Computed values

Within rev-vdW-DF2, the reaction Cu(cyclo[CCHCHCHCH])* → Cu* + cyclo[CCHCHCHCH]* on Al/Cu-terminated θ-CuAl2(101) is found to have a Cu-C distance in the transition state (breaking bond) of 2.81 Å, a magnitude of the transition state's imaginary frequency (rigid slab) of 55 cm-1, a net Bader charge on the adsorbate in the transition state of -2.08 e and a zero-point correction to the forward barrier of -0.04 eV.